Calculated properties

(110)-oriented Rh$_3$Ni surface in No. 47, slab thickness = 10.8 Å by DFT (LDA) -> work function 5.34 eV